DFT results

Crystal  Symmetry  Functional  Ionisation energy by DD-RSH-CAM [eV]  Electron affinity by DD-RSH-CAM [eV]
Tl₂Al₂Sb₂O₇(0001) surface  P-3m1, #164  DD-RSH-CAM, with the vacuum from r2SCAN  6.32  1.12